Computed values

Crystal & Symmetry & System & Theory & Remark & Solution energy at the highest saddle point, relative to bulk Nb [eV] \\
\hline
ZrB$_{2}$ & P6/mmm, #191 & Nb hopping between interstitial positions & PBEsol on r2SCAN geometries & not checked against measurements; may not be converged with the cell's size & 14.63 \\